Relaxed structures from a DFT study of Cl at the coincidence interface of Ru(0001) with N-terminated WC-type TaN(0001)

They can include metastable forms and reference structures, such as a clean host or a free molecule. Learned potentials proposed many of the starting structures, and made any amorphous part.

A periodic cell (ClN52Ru95Ta39), relaxed in r2SCAN with the first 42 atoms held:
187
Lattice="10.8172 0 0 -5.4086 9.368 0 -5.4086 3.1227 22.3276" pbc="T T T"
Ta 5.382 3.135 19.034
Ta -2.513 3.827 19.01
Ta 0.411 4.533 19.034
Ta 3.305 5.283 19.022
Ta -4.585 6.02 19.01
Ta -1.65 6.718 19.01
Ta 1.244 7.453 19.029
Ta -6.669 8.159 19.029
Ta -3.723 8.896 19.034
Ta -0.824 9.621 19.022
Ta -8.732 10.321 19.029
Ta -5.82 11.028 19.022
Ta -2.916 11.767 19.061
N -2.916 5.522 20.111
N -0.888 3.342 20.158
N -5.817 4.856 20.158
N -0.02 6.228 20.165
N -4.975 7.676 20.165
N -2.042 8.367 20.158
N -9.161 12.029 20.165
N 2.049 4.13 20.273
N 2.893 6.957 20.268
N 0.831 9.142 20.268
N -7.063 9.834 20.268
N -4.194 10.517 20.273
N -1.194 11.285 20.273
Ru 2.553 5.537 21.945
Ru -0.228 10.146 21.945
Ru -5.663 10.25 21.945
Ru 3.923 3.107 22.012
Ru 1.165 3.283 22.012
Ru -6.988 7.843 22.005
Ru 1.131 7.888 22.005
Ru -8.298 10.202 22.005
Ru -3.017 10.175 22.012
Ru -4.207 3.129 22.051
Ru -1.509 3.239 22.06
Ru -5.596 5.445 22.06
Ru -2.916 5.522 22.095
Ru -0.198 5.599 22.051
Ru -4.342 7.836 22.051
Ru -1.642 7.881 22.06
Ru -2.927 5.527 1.734
Ru -0.233 0.834 1.789
Ru 2.473 0.844 1.801
Ru 5.198 0.837 1.79
Ru 7.905 0.839 1.751
Ru -1.572 3.189 1.754
Ru 1.135 3.192 1.8
Ru 3.837 3.179 1.799
Ru 6.562 3.176 1.762
Ru 2.479 5.537 1.788
Ru 5.185 5.523 1.753
Ru -0.225 5.552 1.759
Ru -4.3 7.854 1.756
Ru -1.578 7.871 1.75
Ru 1.127 7.884 1.753
Ru 3.823 7.862 1.753
Ru -0.228 2.409 3.9
Ru 2.467 2.412 3.929
Ru 5.172 2.411 3.903
Ru 7.89 2.406 3.885
Ru 3.813 4.745 3.907
Ru 6.523 4.746 3.866
Ru -1.582 4.753 3.868
Ru 1.117 4.75 3.906
Ru -2.944 7.097 3.86
Ru -0.235 7.104 3.885
Ru 2.463 7.095 3.904
Ru 5.162 7.087 3.881
Ru -4.294 9.436 3.904
Ru -1.59 9.444 3.9
Ru 1.12 9.443 3.91
Ru 3.824 9.426 3.911
Ru 5.151 0.855 6.05
Ru 7.863 0.855 6.041
Ru -1.599 3.205 6.039
Ru 6.507 3.204 6.039
Ru -2.954 5.543 6.006
Ru -0.253 5.547 6.036
Ru 5.157 5.539 6.037
Ru -4.315 7.873 6.028
Ru -1.611 7.88 6.022
Ru 1.102 7.879 6.048
Ru 2.443 0.849 6.057
Ru -0.257 0.855 6.059
Ru 1.092 3.203 6.067
Ru 3.813 3.192 6.066
Ru 2.453 5.552 6.065
Ru 3.8 7.879 6.051
Ru 7.84 2.497 8.142
Ru -1.617 4.766 8.137
Ru 6.5 4.764 8.138
Ru -2.973 7.102 8.126
Ru -0.271 2.413 8.207
Ru 2.432 2.416 8.184
Ru 5.153 2.408 8.209
Ru 1.098 4.776 8.184
Ru 3.787 4.764 8.186
Ru -0.258 7.112 8.153
Ru 2.435 7.107 8.226
Ru 5.132 7.103 8.158
Ru -4.341 9.448 8.187
Ru -1.614 9.448 8.171
Ru 1.027 9.4 8.164
Ru 3.848 9.418 8.191
Cl 2.405 10.254 9.798
Ru 3.785 3.142 10.205
Ru 1.128 3.272 10.219
Ru -2.957 5.55 10.181
Ru 5.16 5.45 10.213
Ru -0.264 5.628 10.2
Ru -4.381 7.837 10.208
Ru -1.707 7.92 10.203
Ru -3.066 10.23 10.22
Ru 6.466 3.226 10.296
Ru -1.505 3.342 10.296
Ru 2.478 5.497 10.336
Ru 1.001 7.842 10.325
Ru 3.837 7.773 10.351
Ru -0.443 10.219 10.399
Ru -5.615 10.275 10.374
N 4.217 1.888 12.04
N 2.084 4.088 12.017
N 2.963 6.929 12.016
N 0.843 9.11 11.981
N -6.943 9.8 12.033
N -4.115 10.519 12.042
N 7.097 2.608 12.078
N -0.822 3.365 12.137
N 5.037 4.852 12.128
N 0.01 6.174 12.117
N -4.902 7.681 12.127
N -2.015 8.345 12.136
N -2.882 5.511 12.158
Ta 2.533 2.392 13.234
Ta 5.436 3.117 13.247
Ta 1.279 7.438 13.241
Ta 2.134 10.292 13.213
Ta -2.488 3.804 13.256
Ta 0.457 4.532 13.28
Ta 3.342 5.262 13.258
Ta -4.544 6.001 13.274
Ta -1.617 6.702 13.268
Ta -6.622 8.149 13.252
Ta -3.689 8.886 13.272
Ta -0.783 9.596 13.261
Ta -5.785 11.018 13.258
N -3.726 2.625 14.733
N 2.102 4.062 14.736
N 5.004 4.797 14.747
N 0.028 6.23 14.744
N 2.925 6.95 14.723
N -4.97 7.681 14.75
N 0.862 9.114 14.714
N -7.044 9.828 14.723
N -4.127 10.558 14.736
N -1.225 11.287 14.729
N -0.811 3.334 14.751
N -2.893 5.508 14.757
N -2.044 8.401 14.753
Ta 2.514 2.392 16.147
Ta 5.42 3.113 16.14
Ta -2.482 3.826 16.138
Ta 0.432 4.546 16.148
Ta 3.338 5.273 16.141
Ta -4.565 5.997 16.142
Ta -1.644 6.716 16.142
Ta 1.265 7.436 16.138
Ta -6.643 8.156 16.142
Ta -3.723 8.882 16.148
Ta -0.811 9.603 16.142
Ta 2.097 10.317 16.128
Ta -5.807 11.034 16.144
N -3.738 2.627 17.537
N -0.822 3.337 17.538
N 4.984 4.801 17.537
N -2.903 5.515 17.522
N 0.014 6.238 17.541
N -4.987 7.683 17.542
N -2.055 8.411 17.538
N 2.082 4.066 17.562
N 2.91 6.958 17.558
N 0.848 9.129 17.556
N -7.063 9.832 17.557
N -4.141 10.562 17.564
N -1.244 11.293 17.561

A periodic cell (ClN52Ru95Ta39), relaxed in r2SCAN with the first 42 atoms held:
187
Lattice="10.8172 0 0 -5.4086 9.368 0 -5.4086 3.1227 22.3276" pbc="T T T"
Ta 5.382 3.135 19.034
Ta -2.513 3.827 19.01
Ta 0.411 4.533 19.034
Ta 3.305 5.283 19.022
Ta -4.585 6.02 19.01
Ta -1.65 6.718 19.01
Ta 1.244 7.453 19.029
Ta -6.669 8.159 19.029
Ta -3.723 8.896 19.034
Ta -0.824 9.621 19.022
Ta -8.732 10.321 19.029
Ta -5.82 11.028 19.022
Ta -2.916 11.767 19.061
N -2.916 5.522 20.111
N -0.888 3.342 20.158
N -5.817 4.856 20.158
N -0.02 6.228 20.165
N -4.975 7.676 20.165
N -2.042 8.367 20.158
N -9.161 12.029 20.165
N 2.049 4.13 20.273
N 2.893 6.957 20.268
N 0.831 9.142 20.268
N -7.063 9.834 20.268
N -4.194 10.517 20.273
N -1.194 11.285 20.273
Ru 2.553 5.537 21.945
Ru -0.228 10.146 21.945
Ru -5.663 10.25 21.945
Ru 3.923 3.107 22.012
Ru 1.165 3.283 22.012
Ru -6.988 7.843 22.005
Ru 1.131 7.888 22.005
Ru -8.298 10.202 22.005
Ru -3.017 10.175 22.012
Ru -4.207 3.129 22.051
Ru -1.509 3.239 22.06
Ru -5.596 5.445 22.06
Ru -2.916 5.522 22.095
Ru -0.198 5.599 22.051
Ru -4.342 7.836 22.051
Ru -1.642 7.881 22.06
Ru -2.901 5.519 1.736
Ru -0.205 0.825 1.789
Ru 2.501 0.835 1.803
Ru 5.222 0.83 1.789
Ru 7.929 0.829 1.753
Ru -1.546 3.178 1.752
Ru 1.159 3.182 1.802
Ru 3.86 3.17 1.801
Ru 6.587 3.166 1.758
Ru -0.201 5.542 1.761
Ru 2.505 5.529 1.788
Ru 5.213 5.514 1.754
Ru -4.273 7.848 1.76
Ru -1.551 7.865 1.753
Ru 1.153 7.876 1.751
Ru 3.85 7.851 1.75
Ru -0.171 2.387 3.91
Ru 2.524 2.387 3.933
Ru 5.227 2.394 3.91
Ru 7.942 2.387 3.883
Ru -1.528 4.733 3.869
Ru 1.172 4.729 3.907
Ru 3.871 4.727 3.901
Ru 6.581 4.729 3.868
Ru -2.889 7.079 3.873
Ru -0.181 7.084 3.882
Ru 2.518 7.076 3.9
Ru 5.22 7.068 3.887
Ru -4.233 9.414 3.916
Ru -1.536 9.425 3.912
Ru 1.179 9.422 3.906
Ru 3.881 9.408 3.906
Ru -1.507 3.17 6.04
Ru 6.607 3.165 6.039
Ru -2.867 5.513 6.02
Ru -0.162 5.514 6.04
Ru 2.538 5.518 6.045
Ru 5.248 5.508 6.037
Ru -4.223 7.842 6.049
Ru -1.506 7.844 6.039
Ru 3.891 7.848 6.034
Ru 1.199 7.853 6.03
Ru -0.144 10.195 6.05
Ru 2.55 10.188 6.047
Ru 1.186 3.174 6.074
Ru 3.899 3.169 6.063
Ru -5.575 10.191 6.059
Ru -2.867 10.191 6.083
Ru 7.975 2.379 8.142
Ru -1.502 4.727 8.132
Ru 6.619 4.722 8.128
Ru -0.128 7.067 8.149
Ru -0.14 2.369 8.198
Ru 5.267 2.383 8.188
Ru 2.564 2.453 8.216
Ru 1.212 4.724 8.203
Ru 3.9 4.728 8.171
Ru -2.845 7.062 8.153
Ru 2.559 7.067 8.194
Ru 5.257 7.064 8.163
Ru -4.276 9.373 8.203
Ru -1.416 9.37 8.178
Ru 1.211 9.406 8.186
Ru 3.919 9.403 8.188
Cl -2.815 10.122 9.826
Ru 6.708 3.11 10.202
Ru -1.429 3.227 10.212
Ru 5.268 5.409 10.204
Ru -2.869 5.497 10.185
Ru -0.16 5.588 10.209
Ru 4.048 3.153 10.305
Ru 1.203 3.281 10.337
Ru 2.587 5.48 10.319
Ru -4.303 7.719 10.276
Ru -1.543 7.772 10.272
Ru 3.925 7.802 10.279
Ru 1.179 7.875 10.287
Ru -0.021 10.179 10.329
Ru 2.629 10.208 10.25
Ru -5.597 10.279 10.402
N 4.137 1.967 12.026
N 2.012 4.116 12.035
N 2.857 6.964 11.957
N 0.761 9.13 12.013
N -7.12 9.871 12.025
N 6.982 2.697 12.135
N -0.932 3.359 12.145
N 4.967 4.855 12.117
N -0.05 6.197 12.118
N -5.008 7.709 12.117
N -2.123 8.37 12.095
N -4.314 10.579 12.067
N -2.945 5.543 12.163
Ta 2.443 2.403 13.21
Ta 1.209 7.455 13.242
Ta -6.715 8.171 13.245
Ta -3.782 8.928 13.242
Ta -0.885 9.626 13.228
Ta 2.023 10.322 13.237
Ta 5.332 3.14 13.273
Ta -2.561 3.849 13.26
Ta 0.378 4.548 13.273
Ta 3.272 5.302 13.251
Ta -4.625 6.034 13.265
Ta -1.682 6.74 13.268
Ta -5.883 11.046 13.282
N -3.789 2.644 14.745
N 2.043 4.081 14.731
N 4.943 4.82 14.744
N -0.022 6.25 14.742
N 2.872 6.971 14.711
N -5.031 7.698 14.739
N -2.1 8.427 14.739
N 0.801 9.137 14.715
N -7.115 9.839 14.726
N -4.191 10.575 14.742
N -1.293 11.299 14.73
N -0.868 3.355 14.758
N -2.943 5.533 14.755
Ta 2.469 2.405 16.144
Ta 5.373 3.128 16.145
Ta -2.526 3.843 16.14
Ta 0.391 4.561 16.147
Ta 3.296 5.287 16.139
Ta -4.607 6.014 16.139
Ta -1.685 6.734 16.139
Ta 1.222 7.451 16.137
Ta -6.686 8.169 16.138
Ta -3.766 8.895 16.139
Ta -0.857 9.617 16.133
Ta 2.051 10.331 16.137
Ta -5.85 11.047 16.149
N -3.766 2.638 17.54
N -0.848 3.347 17.539
N 4.957 4.813 17.536
N -2.931 5.527 17.521
N -0.012 6.248 17.54
N -5.012 7.692 17.539
N -2.084 8.421 17.534
N 2.058 4.074 17.561
N 2.885 6.967 17.556
N 0.82 9.137 17.555
N -7.088 9.839 17.559
N -4.164 10.568 17.562
N -1.272 11.299 17.56

A periodic cell (ClN52Ru95Ta39), relaxed in r2SCAN with the first 42 atoms held:
187
Lattice="10.8172 0 0 -5.4086 9.368 0 -5.4086 3.1227 22.3276" pbc="T T T"
Ta 5.382 3.135 19.034
Ta -2.513 3.827 19.01
Ta 0.411 4.533 19.034
Ta 3.305 5.283 19.022
Ta -4.585 6.02 19.01
Ta -1.65 6.718 19.01
Ta 1.244 7.453 19.029
Ta -6.669 8.159 19.029
Ta -3.723 8.896 19.034
Ta -0.824 9.621 19.022
Ta -8.732 10.321 19.029
Ta -5.82 11.028 19.022
Ta -2.916 11.767 19.061
N -2.916 5.522 20.111
N -0.888 3.342 20.158
N -5.817 4.856 20.158
N -0.02 6.228 20.165
N -4.975 7.676 20.165
N -2.042 8.367 20.158
N -9.161 12.029 20.165
N 2.049 4.13 20.273
N 2.893 6.957 20.268
N 0.831 9.142 20.268
N -7.063 9.834 20.268
N -4.194 10.517 20.273
N -1.194 11.285 20.273
Ru 2.553 5.537 21.945
Ru -0.228 10.146 21.945
Ru -5.663 10.25 21.945
Ru 3.923 3.107 22.012
Ru 1.165 3.283 22.012
Ru -6.988 7.843 22.005
Ru 1.131 7.888 22.005
Ru -8.298 10.202 22.005
Ru -3.017 10.175 22.012
Ru -4.207 3.129 22.051
Ru -1.509 3.239 22.06
Ru -5.596 5.445 22.06
Ru -2.916 5.522 22.095
Ru -0.198 5.599 22.051
Ru -4.342 7.836 22.051
Ru -1.642 7.881 22.06
Ru -2.919 5.528 1.735
Ru -1.57 7.873 1.749
Ru 1.138 7.886 1.749
Ru -0.223 0.836 1.788
Ru 2.482 0.842 1.8
Ru 5.206 0.842 1.789
Ru 7.913 0.837 1.754
Ru -1.561 3.188 1.754
Ru 1.14 3.193 1.801
Ru 3.847 3.18 1.799
Ru 6.569 3.176 1.758
Ru 2.488 5.54 1.788
Ru 5.193 5.524 1.751
Ru -0.218 5.553 1.756
Ru -4.29 7.857 1.758
Ru 3.829 7.863 1.752
Ru -0.211 2.411 3.902
Ru 2.486 2.412 3.925
Ru 5.19 2.415 3.908
Ru 7.905 2.408 3.883
Ru 3.835 4.746 3.903
Ru 6.544 4.749 3.866
Ru -1.567 4.755 3.864
Ru 1.133 4.754 3.902
Ru -2.926 7.099 3.864
Ru -0.217 7.108 3.873
Ru 2.48 7.1 3.906
Ru 5.183 7.089 3.878
Ru -4.273 9.437 3.909
Ru -1.572 9.449 3.9
Ru 1.141 9.446 3.905
Ru 3.844 9.431 3.916
Ru 7.887 0.86 6.045
Ru -1.582 3.208 6.038
Ru 6.55 3.198 6.044
Ru -2.927 5.543 6.013
Ru 5.188 5.547 6.036
Ru -0.225 5.558 6.025
Ru 2.477 5.553 6.048
Ru -4.283 7.88 6.039
Ru -1.577 7.888 6.022
Ru 1.126 7.894 6.032
Ru 3.828 7.884 6.043
Ru -0.224 0.855 6.059
Ru 2.484 0.864 6.062
Ru 5.195 0.857 6.055
Ru 1.134 3.215 6.058
Ru 3.83 3.197 6.063
Ru -1.586 4.782 8.131
Ru 6.532 4.77 8.133
Ru -2.936 7.111 8.123
Ru -0.225 7.131 8.144
Ru 2.452 2.428 8.232
Ru 5.181 2.416 8.178
Ru 7.881 2.419 8.193
Ru -0.239 2.51 8.154
Ru 1.116 4.779 8.182
Ru 3.826 4.77 8.159
Ru 2.473 7.128 8.182
Ru 5.174 7.11 8.166
Ru -4.217 9.421 8.19
Ru 3.763 9.413 8.185
Ru -1.578 9.466 8.18
Ru 1.133 9.465 8.2
Cl -5.672 10.253 9.799
Ru 3.861 3.166 10.202
Ru 6.566 3.186 10.224
Ru 5.174 5.45 10.212
Ru -2.937 5.558 10.171
Ru 2.488 5.576 10.207
Ru -0.236 5.663 10.198
Ru -1.671 7.934 10.201
Ru -1.59 3.342 10.273
Ru 1.208 3.406 10.334
Ru -4.327 7.769 10.261
Ru 3.786 7.763 10.317
Ru 1.07 7.921 10.285
Ru -0.313 10.25 10.319
Ru -2.955 10.295 10.351
Ru 2.435 10.284 10.399
N 4.202 1.891 12.024
N 2.944 6.935 12.033
N 0.831 9.09 12.002
N 7.066 2.617 12.09
N -0.824 3.282 12.086
N 2.067 4.044 12.075
N 4.998 4.847 12.118
N -0.008 6.162 12.123
N -4.963 7.694 12.12
N -2.032 8.345 12.121
N -7.151 9.819 12.053
N -4.11 10.563 12.075
N -2.913 5.511 12.156
Ta 5.407 3.12 13.247
Ta 1.257 7.418 13.243
Ta -6.667 8.159 13.249
Ta -3.717 8.891 13.244
Ta -5.816 10.992 13.237
Ta 2.523 2.372 13.265
Ta -2.489 3.806 13.253
Ta 0.421 4.508 13.269
Ta 3.313 5.266 13.26
Ta -4.571 5.997 13.265
Ta -1.639 6.69 13.267
Ta -0.811 9.588 13.259
Ta 2.078 10.298 13.269
N -3.742 2.63 14.736
N -0.827 3.329 14.739
N 2.081 4.057 14.746
N 4.987 4.795 14.742
N 0.008 6.223 14.746
N 2.908 6.951 14.726
N -4.988 7.678 14.744
N -2.06 8.397 14.746
N 0.836 9.106 14.726
N -7.073 9.823 14.735
N -4.142 10.548 14.743
N -1.236 11.278 14.736
N -2.909 5.505 14.752
Ta 5.408 3.113 16.14
Ta -2.494 3.825 16.135
Ta 0.418 4.542 16.146
Ta 3.324 5.271 16.142
Ta -4.578 5.996 16.138
Ta -1.658 6.712 16.139
Ta 1.25 7.432 16.14
Ta -6.656 8.152 16.142
Ta -3.736 8.876 16.143
Ta -0.826 9.599 16.143
Ta 2.083 10.315 16.145
Ta -5.819 11.029 16.137
Ta 2.5 2.388 16.155
N -3.747 2.63 17.539
N -0.829 3.332 17.536
N 4.976 4.801 17.536
N -2.912 5.513 17.521
N 0.005 6.235 17.541
N -4.995 7.681 17.54
N -2.066 8.409 17.537
N 2.074 4.065 17.565
N 2.902 6.957 17.559
N 0.837 9.126 17.56
N -7.068 9.83 17.559
N -4.15 10.558 17.563
N -1.25 11.291 17.563

A periodic cell (ClN52Ru95Ta39), relaxed in r2SCAN with the first 42 atoms held:
187
Lattice="10.8172 0 0 -5.4086 9.368 0 -5.4086 3.1227 22.3276" pbc="T T T"
Ta 5.382 3.135 19.034
Ta -2.513 3.827 19.01
Ta 0.411 4.533 19.034
Ta 3.305 5.283 19.022
Ta -4.585 6.02 19.01
Ta -1.65 6.718 19.01
Ta 1.244 7.453 19.029
Ta -6.669 8.159 19.029
Ta -3.723 8.896 19.034
Ta -0.824 9.621 19.022
Ta -8.732 10.321 19.029
Ta -5.82 11.028 19.022
Ta -2.916 11.767 19.061
N -2.916 5.522 20.111
N -0.888 3.342 20.158
N -5.817 4.856 20.158
N -0.02 6.228 20.165
N -4.975 7.676 20.165
N -2.042 8.367 20.158
N -9.161 12.029 20.165
N 2.049 4.13 20.273
N 2.893 6.957 20.268
N 0.831 9.142 20.268
N -7.063 9.834 20.268
N -4.194 10.517 20.273
N -1.194 11.285 20.273
Ru 2.553 5.537 21.945
Ru -0.228 10.146 21.945
Ru -5.663 10.25 21.945
Ru 3.923 3.107 22.012
Ru 1.165 3.283 22.012
Ru -6.988 7.843 22.005
Ru 1.131 7.888 22.005
Ru -8.298 10.202 22.005
Ru -3.017 10.175 22.012
Ru -4.207 3.129 22.051
Ru -1.509 3.239 22.06
Ru -5.596 5.445 22.06
Ru -2.916 5.522 22.095
Ru -0.198 5.599 22.051
Ru -4.342 7.836 22.051
Ru -1.642 7.881 22.06
Ru -2.934 5.536 1.735
Ru -0.239 0.845 1.787
Ru 5.191 0.849 1.789
Ru 7.897 0.849 1.757
Ru 2.469 0.851 1.799
Ru -1.578 3.195 1.753
Ru 1.127 3.2 1.801
Ru 3.832 3.186 1.801
Ru 6.552 3.186 1.763
Ru 2.472 5.547 1.788
Ru 5.18 5.532 1.754
Ru -0.23 5.561 1.758
Ru -4.307 7.861 1.756
Ru -1.583 7.88 1.752
Ru 1.122 7.893 1.751
Ru 3.812 7.871 1.754
Ru -0.245 2.427 3.903
Ru 2.454 2.431 3.927
Ru 5.16 2.43 3.914
Ru 7.873 2.425 3.892
Ru -1.595 4.768 3.867
Ru 1.102 4.771 3.906
Ru 3.798 4.761 3.908
Ru 6.51 4.764 3.873
Ru -2.955 7.116 3.864
Ru -0.248 7.123 3.883
Ru 2.445 7.114 3.914
Ru 5.147 7.108 3.877
Ru -4.306 9.455 3.896
Ru -1.601 9.462 3.901
Ru 1.108 9.463 3.913
Ru 3.804 9.451 3.906
Ru -0.286 0.878 6.039
Ru -1.63 3.228 6.042
Ru -2.966 5.577 6.009
Ru -0.279 5.577 6.037
Ru 5.122 5.586 6.028
Ru -4.34 7.909 6.024
Ru -1.628 7.914 6.028
Ru 3.767 7.925 6.047
Ru 2.417 0.879 6.051
Ru 5.138 0.885 6.064
Ru 7.834 0.894 6.065
Ru 1.07 3.231 6.061
Ru 3.78 3.226 6.068
Ru 6.488 3.23 6.058
Ru 2.437 5.576 6.064
Ru 1.079 7.924 6.057
Ru -1.637 4.801 8.149
Ru 6.462 4.895 8.109
Ru -2.997 7.143 8.114
Ru -0.289 7.148 8.145
Ru 5.101 7.162 8.137
Ru -0.305 2.44 8.175
Ru 5.05 2.412 8.208
Ru 7.851 2.43 8.198
Ru 2.403 2.453 8.197
Ru 1.065 4.822 8.163
Ru 3.756 4.79 8.215
Ru 2.418 7.142 8.198
Ru -4.37 9.476 8.168
Ru -1.647 9.487 8.164
Ru 1.065 9.499 8.228
Ru 3.724 9.496 8.229
Cl 6.416 3.392 9.822
Ru 1.054 3.322 10.176
Ru -2.927 5.636 10.205
Ru -0.272 5.676 10.207
Ru -4.414 7.868 10.196
Ru -1.734 7.952 10.187
Ru -3.134 10.247 10.228
Ru 3.596 3.174 10.346
Ru -1.491 3.293 10.262
Ru 2.438 5.548 10.314
Ru 5.099 5.577 10.268
Ru 3.763 7.861 10.291
Ru 1.016 7.952 10.257
Ru -5.723 10.267 10.291
Ru -0.422 10.157 10.367
Ru 2.36 10.321 10.507
N 4.292 1.902 11.987
N 2.136 4.043 11.994
N 2.949 6.915 12.008
N 0.897 9.101 11.994
N -7.007 9.813 12.002
N 7.191 2.476 12.098
N -0.817 3.317 12.126
N 5.044 4.77 12.102
N 0.02 6.133 12.127
N -4.887 7.663 12.12
N -1.996 8.316 12.14
N -4.079 10.511 12.056
N -2.857 5.457 12.154
Ta 2.576 2.364 13.236
Ta 5.488 3.075 13.242
Ta -4.545 5.963 13.247
Ta 1.289 7.398 13.236
Ta -6.609 8.121 13.241
Ta -0.771 9.581 13.25
Ta -2.47 3.759 13.251
Ta 0.479 4.487 13.268
Ta 3.368 5.25 13.254
Ta -1.609 6.675 13.267
Ta -3.677 8.866 13.265
Ta 2.145 10.255 13.297
Ta -5.754 10.993 13.254
N -0.792 3.314 14.742
N 2.122 4.044 14.727
N 5.017 4.784 14.74
N 0.038 6.206 14.741
N 2.939 6.936 14.716
N -4.964 7.662 14.741
N 0.865 9.091 14.727
N -7.024 9.805 14.732
N -4.109 10.537 14.737
N -1.204 11.264 14.722
N -3.707 2.596 14.752
N -2.886 5.491 14.753
N -2.034 8.383 14.75
Ta 2.526 2.378 16.146
Ta 5.431 3.101 16.138
Ta -2.471 3.814 16.138
Ta 0.444 4.531 16.143
Ta 3.35 5.259 16.137
Ta -4.556 5.984 16.134
Ta -1.637 6.7 16.139
Ta 1.271 7.419 16.137
Ta -6.632 8.14 16.139
Ta -3.713 8.866 16.145
Ta -0.805 9.588 16.14
Ta -5.792 11.019 16.143
Ta 2.107 10.3 16.155
N -3.733 2.623 17.541
N -0.814 3.328 17.537
N 4.99 4.793 17.535
N -2.897 5.506 17.52
N 0.019 6.227 17.54
N -4.981 7.673 17.539
N -2.051 8.401 17.537
N 2.089 4.058 17.561
N 2.915 6.95 17.557
N 0.849 9.116 17.56
N -7.052 9.822 17.561
N -4.133 10.553 17.562
N -1.236 11.285 17.56
